{"formula": "cadmium monosulfide (CdS)", "sg": "P6_3mc, #186", "case": "I_1 stacking fault on (0001), 3% tensile strain normal to the plane, including the work done against the constant normal stress", "xc": "LDA on r²SCAN geometries", "remark": "not checked against measurements", "planar fault energy [mJ/m²]": 1.7}
{"formula": "hexagonal molybdenum(IV) telluride", "case": "substitutional O on the Te site, growth conditions chosen to minimise the dopant's formation energy, chemical potentials of -3.14 eV (O) and -0.35 eV (Te) referenced to the elements", "xc": "r²SCAN+rVV10 with HSE06 band edges", "remark": "not checked against measurements", "formation energy at the VBM for charge state 0 [eV]": 1.17, "formation energy for E_F in the middle of the band gap [eV]": 1.17}
{"formula": "Ga2O3 with an amorphous structure", "case": "O atom (bonded to 3 Ga; 2.98 Å from the defect) at interstitial H (charge +1; as a hydroxyl; nearest metals Ga at 2.5 Å, Ga at 2.6 Å, Ga at 2.9 Å, Ga at 3.0 Å and Ga at 3.3 Å)", "xc": "r²SCAN", "remark": "not checked against measurements; a learned potential made the glass; without the cell's charged background, about 0.2 eV higher per unit of positive charge; with the core hole its sign may differ", "O 1s binding energy shift without final-state effects, relative to the O average in the defect-free film [eV]": -0.08, "ΔE_B(O 1s, initial state) with respect to the same site in the defect-free cell [eV]": 0.39}
{"formula": "the gas-phase abstraction WH2Cp2 + CH3 → WHCp2 + CH4", "xc": "PW6B95-D3(BJ)//ωB97X-D3(BJ)", "remark": "the same calculation in ωB97M-V missed its lab check on transition metals' reaction enthalpies; strong spin-orbit coupling is left out", "enthalpy of reaction at 298 K [kJ/mol]": -134.0}
{"formula": "the gas-phase dissociation SnMe3(NCO)⁻ → SnMe3⁻ + NCO", "xc": "ωB97M-V//ωB97X-D3(BJ)", "remark": "not checked against measurements", "D(0 K) [eV]": 2.77}
{"formula": "β-Si3N4", "sg": "P63/m", "case": "Re on Si's site, net spin 2 μB at charge -5 and 1 μB at charge -6", "xc": "DD-r²SCAN", "remark": "an unsure charge correction; such values missed their lab check", "optical ionization energy (vertical) for electron detrapping from charge -6 [eV]": 1.50, "vertical optical emission energy, defect to valence band, charge -6 before capture [eV]": 5.45}
{"formula": "single Re atom on freestanding 1H-WS2 monolayer with one S vacancy in the top S layer", "xc": "rev-vdW-DF2 on r²SCAN+rVV10 geometries", "remark": "the same calculation in r2SCAN+rVV10 missed its lab check; a second code binds it more weakly", "binding energy at the most stable site, relative to the free atom (positive = bound) [eV]": 4.53, "transition-state energy relative to the isolated atom, for passage through the sheet [eV]": -0.30}
{"formula": "rutile GeO2", "sg": "P42/mnm", "case": "Cl on O's site, charge +1, no free-carrier scattering, 1e20 defects/cm³, averaged over directions", "xc": "r²SCAN + T-matrix and Boltzmann transport", "remark": "this method missed its lab check on dopants that give free carriers; the defect's scattering is probably a little low; rough, as an atom is too loosely held to be harmonic", "lattice thermal conductivity at 300 K with a boundary scattering length of 20 nm [W m⁻¹ K⁻¹]": 13.8, "lattice thermal conductivity at 300 K with a boundary scattering length of 100 nm [W m⁻¹ K⁻¹]": 24.0, "lattice thermal conductivity at 300 K with a boundary scattering length of 1000 nm [W m⁻¹ K⁻¹]": 35.2}
{"formula": "pseudomorphic Fe/Au(110)", "xc": "RPBE", "remark": "the same calculation in r2SCAN+rVV10 missed its lab check on wetting; two layers have merged into one denser, buckled layer; includes a change of the substrate itself; a form with a torn or sheared substrate is lower", "layer 2 addition energy per atom, relative to the equilibrium bulk metal [eV]": 0.75}
{"formula": "bimolecular gas-phase exchange SiCl(CH3)3 + Zn(C2H5)2 → Si(CH2CH3)(CH3)3 + Zn(C2H5)Cl", "xc": "transition-state theory with Eckart tunneling on PBE0-D3(BJ)//ωB97X-D3(BJ)", "remark": "not checked against measurements", "log₁₀[k_∞(100 °C)/(cm³ molec⁻¹ s⁻¹)]": -33.8, "log₁₀[k_∞(200 °C)/(cm³ molec⁻¹ s⁻¹)]": -30.1, "log₁₀[k_∞(300 °C)/(cm³ molec⁻¹ s⁻¹)]": -27.6, "log₁₀[k_∞(400 °C)/(cm³ molec⁻¹ s⁻¹)]": -25.8}
{"formula": "cyclo[C(CH2CH3)(SiH)CHCHCHCH] adsorbed on Ni/Si-terminated NiSi(111)", "xc": "optB88-vdW//rev-vdW-DF2", "remark": "the same calculation in rev-vdW-DF2 missed its lab check; the surface itself rearranges", "formation energy relative to CH4(g), SiH4(g) and H2(g) [eV]": 5.21}
{"formula": "InGaZnO4 (space group R3m) with 6.25% Ti substitution on the In sublattice (7.7×10²⁰ cm⁻³)", "case": "crystalline, separate Ga and Zn layers, periodic dopants (q = 0), undoped r2SCAN cell, w/o SOC", "xc": "LAK on r²SCAN geometries", "remark": "not checked against measurements; dopant states pin the Fermi level, so the carrier count is an estimate", "mean energy of the lowest Ti d level in the conduction band (above the valence band edge) [eV]": 2.92, "bottom of the lowest Ti d level in the conduction band (above the valence band edge) [eV]": 2.91, "top of the lowest Ti d level in the conduction band (above the valence band edge) [eV]": 2.93, "filling of the lowest Ti d level in the conduction band [%]": 0.0, "share on Ti of the lowest Ti d level in the conduction band [%]": 84}
{"formula": "amorphous Al2O3 with 7.2 OH per nm²", "case": "reaction O-H* + MoCl5 → O-MoCl4* + HCl at a full inhibitor layer of hexanethiol (bound by HexSH + OH* → C6H13S* + H2O; 4.5 per nm²), less one molecule per cell,, 1.11 nm² cell, gas at 10 Pa", "xc": "transition-state theory on r²SCAN+rVV10", "remark": "not checked against measurements; one patch of a glass that a learned potential made; the slab has a lower form; with estimated vibrations", "log10 of the net rate per site in s⁻¹ at 250 °C, ignoring competing reactions": -9.9, "log10 of the net rate per site in s⁻¹ at 400 °C, ignoring competing reactions": -8.2, "log10 of the net rate per site in s⁻¹ at 550 °C, ignoring competing reactions": -7.1}
{"formula": "Si–O bond scission by the OH⁻ ion in water for the SiH(OH)2–OSiH3 cluster model of hydrogen silsesquioxane (HSQ)", "case": "associative pathway, 3 additional explicit waters, etchant concentration 1 mol/L", "xc": "ωB97M-V/C-PCM//B3LYP-D4", "remark": "this method missed its lab check", "Gibbs free energy of association of the separated reactants into the reactant complex at 25 °C [kJ/mol]": -16.8, "Gibbs free energy of the first transition state (Si-O bond formation) relative to the separated reactants at 25 °C [kJ/mol]": 26.4, "Gibbs free energy change for forming the intermediate adduct from the separated reactants at 25 °C [kJ/mol]": 0.9, "Gibbs energy of the Si–O cleavage transition state (TS2) at 25 °C measured from the reactants at infinite separation [kJ/mol]": 17.0, "free energy of the product complex with respect to the isolated reactants at 25 °C [kJ/mol]": -20.4}
{"formula": "H/Si(100)-(2×1) at one H per dimer atom", "case": "reaction Si-H* + SiMe3(NMe2) → Si-SiMe3* + HNMe2 (SiMe3(NMe2) = (dimethylamino)trimethylsilane), 1.18 nm² periodic slab model", "xc": "optB88-vdW//r²SCAN+rVV10", "remark": "r2SCAN+rVV10 missed its lab check on barriers", "barrier height measured from the adsorbed state [eV]": 1.23, "energy of the transition state with respect to the separated reactants [eV]": 0.62}
{"formula": "wurtzite gallium mononitride", "sg": "P6_3mc, #186", "case": "substitutional Cr on the Ga site, most stable configuration of each charge state", "xc": "HSEsol", "remark": "not checked against measurements", "lowest of the three principal elastic dipole components, charge +1, Fermi level pinned to the VBM (positive = lattice dilation) [eV]": -3.4, "intermediate principal value of the elastic dipole tensor (positive = expansive) for charge state +1, Fermi level at the VBM [eV]": 0.3, "largest principal elastic dipole component, q = +1, Fermi level referenced to and set at the VBM (positive sign for lattice dilation) [eV]": 0.3}